compound  theory  remark  n-type Schottky barrier height [eV]  p-type Schottky barrier height [eV]
Fd-3m NdMg2(110) on Pca21 HfO2(110)  r²SCAN+rVV10 with HSE06 band edges  this method failed a lab check: a barrier's change between two metals on one substrate; 4f levels left out  1.40  4.64
ScNi₂/SiGe (001) interface  r²SCAN with HSE06 band edges  this method failed its lab check  0.30  0.73